First-principles data

compound & space group & functional & result \\
\hline
Cs2Au2Se3 & C2/c & r2SCAN+rVV10 & mass density 6.44 g cm⁻³; signed distance to the hull of all other phases (positive above) 10 meV atom⁻¹; cohesion energy 3.24 eV/atom \\
ZnHfN2 & P3m1 & r2SCAN & mass density 9.37 g cm⁻³; cohesion energy 5.53 eV/atom \\
Cs$_{2}$ThSe$_{3}$ & C2/m & r2SCAN+rVV10 & mass density 5.43 g cm⁻³; signed distance to the hull of all other phases (positive above) -53 meV atom⁻¹; cohesion energy 4.49 eV/atom \\
Ba$_{3}$Mg$_{6}$Pt$_{2}$Cu$_{4}$ & I4/mmm & r2SCAN & mass density 5.73 g cm⁻³; cohesion energy 3.18 eV/atom; D(E$_{F}$) 0.48 per eV per atom \\
BaFeAs$_{2}$ & Imm2 & r2SCAN & mass density 5.81 g cm⁻³; cohesion energy 3.87 eV/atom \\
Gd$_{3}$Al$_{2}$CN$_{3}$ & R3m & r2SCAN & mass density 7.66 g cm⁻³; signed distance to the hull of all other phases (positive above) 186 meV atom⁻¹; cohesion energy 5.71 eV/atom; D(E$_{F}$) 0.19 per eV per atom \\
KY(SO4)2 & C2 & r2SCAN & mass density 3.14 g cm⁻³; signed distance to the hull of all other phases (positive above) 11 meV atom⁻¹; cohesion energy 5.03 eV/atom \\
NaLiMn$_{2}$Cl$_{6}$ & Pmn2$_{1}$ & r2SCAN & mass density 2.64 g cm⁻³; signed distance to the hull of all other phases (positive above) 26 meV atom⁻¹; cohesion energy 3.47 eV/atom \\